DFT results

CrCs8As14O4 in C2, #5, (10-3) surface, no spin; r2SCAN+rVV10; surface energy: 0.16 J/m²
Sc2FeCuO5 in P-6m2, #187; r2SCAN+U; bulk modulus: 174 GPa
Pt3MoP5 in Pca2_1, #29; r2SCAN+rVV10; energy of formation: -0.64 eV per atom
AlPtSc2 in P4/mmm, #123; DFT-r2SCAN; energy of formation: -0.91 eV per atom
ScB3S6 in P321, #150; r2SCAN+rVV10; energy of formation: -0.83 eV per atom
MoFe3O6 in R3, #146; r2SCAN+U; net moment per magnetic atom with spins free to turn: 0.50 μB
sulfur in R-3, #148; HSE06+D3; net moment: 0.00 μB per atom
Ga8O18B4 in Cm, #8; DFT-HSE06; calculated least direct gap: 4.89 eV; calculated band gap with spin-orbit coupling: 4.87 eV [experiment: Ga8O18B4 (C2/m): band gap 4.46 eV (powder, sol-gel synthesis), band gap 4.46 eV (powder, hydrothermal synthesis)]
Co2Te3 in R-3; DFT-PBEsol; largest atomic moment: 0.48 μB; magnetisation: 0.05 T; size of the spin polarisation at Fermi level: 34 %; lead of parallel spins over the best other order: 5 meV per magnetic atom
B29P in P1, #1, no spin; DFT-r2SCAN; density: 2.47 g/cm³; cohesive energy: 6.10 eV/atom
Ru2OBr2Cl4 in Cm, (40-1) surface; r2SCAN+rVV10; surface energy: 0.16 J/m²
Ir2Fe in P-3m1, #164, (0001) surface; DFT-r2SCAN; work function: 5.27 eV
lammerite (copper(II) arsenate); r2SCAN+U; energy of formation: -1.16 eV per atom [experiment: formation enthalpy -1522.6 kJ/mol (298 K)]
Ga3S4 in C2/m, #12; r2SCAN+rVV10; volume: 23.4 Å³ per atom
Zr3Se5 in P-1, #2, no spin; r2SCAN+rVV10; energy of formation: -1.59 eV per atom
RuSr3Sb3 in P1, #1; r2SCAN+rVV10; net moment: 0.00 μB per atom
MoSn2O4 in Pbcn, #60; r2SCAN+rVV10; volume: 14.6 Å³ per atom
alpha-FePO4 in P3121; DFT-HSE06; calculated band gap: 4.25 eV
Cu2WScC in P1, #1; DFT-r2SCAN; calculated band gap: 0.00 eV
HfVZn2 in R3m; DFT-r2SCAN (remark: the magnetic order is undecided); largest atomic moment: 2.48 μB; magnetisation: 0.11 T; size of the spin polarisation at Fermi level: 11 %
Bi2PdMg in Cmce, #64; r2SCAN+rVV10; energy of formation: -0.27 eV per atom
VHfCuO5 in Cmc2_1, #36; DFT-r2SCAN; largest atomic moment: 0.73 μB; magnetisation: 0.00 T; lead of parallel spins over the best other order: -9 meV per magnetic atom
lead titanate in R-3, #148; r2SCAN+rVV10; energy of formation: -2.37 eV per atom [experiment: PbTiO3 (macedonite, P4mm): formation enthalpy -1198.7 kJ/mol (298.15 K)]
Ti2Ga2N in R-3m; DFT-r2SCAN; energy of formation: -1.03 eV per atom
Mo2B2O9 in P2_1/c, #14; derived from the RPA on formation and cohesion (on r2SCAN's orbitals); formation energy per O atom by the RPA: -3.04 eV
Cr2CoP3 in Pnma; DFT-r2SCAN; energy of formation: -0.50 eV per atom
Bi2Ge3Te6 in R3m, #160; optB86b-vdW; energy of formation: -0.12 eV per atom [experiment: Bi2Ge3Te6 (R-3m): formation enthalpy -234 kJ/mol]
Zn6Y2Ge3 in P-62m, #189; DFT-r2SCAN; volume: 17.8 Å³ per atom
BeSrRb2H6 in P-1, #2; DFT-r2SCAN; density: 2.64 g/cm³; energy above competing phases: 38 meV/atom; cohesive energy: 2.53 eV/atom
cubic perovskite BaMoO3 in Pm-3m; r2SCAN+DMFT at 600 K, paramagnetic; instantaneous local moment by DMFT: 1.81 μB; lasting local moment by DMFT: 0.63 μB; paramagnet's gap by DMFT: 0.0 eV
GaHfF7 in P21/c; DFT-r2SCAN; net moment: 0.00 μB per atom
Sc2PdGe in P21/m; DFT-r2SCAN; energy of formation: -0.92 eV per atom